First-principles data

Q: What does PBE give for Ag2Tl2AsCl (space group Pmn21) (-1% uniaxial strain along [001])?
A: The longest distance from Ag to its first shell of neighbours is 2.712 Å and the mean transverse strain is 0.423 %.

Q: What does PBEsol give for PdAg2ZnAl4 (space group Amm2) (+1.6% biaxial strain in the (010) plane)?
A: The longest distance from Ag to its first shell of neighbours is 2.982 Å and the strain normal to the (010) plane is -1.846 %.

Task: estimate the PBEsol result for Ag1 Cu1 In1 Sn1 (space group Pm) (external pressure of 1.5 GPa).
Answer: longest distance from Ag to its first shell of neighbours 3.322 Å and change in volume -1.988 %

Task: estimate the PBEsol result for Ag2 Al5 Ni1 (space group Pmm2) (-1.2% (001) biaxial strain).
Answer: longest distance from Ag to its first shell of neighbours 2.952 Å and strain normal to the (001) plane 1.665 %